Simulation summary

## grain boundary diffusion of H in bcc Mo along the Σ5(310)[001] symmetric tilt boundary
r2SCAN results
remark: this method missed its lab check
segregation energy from the Mo lattice interior, most stable bulk site as reference (negative = stable segregation): -0.77 eV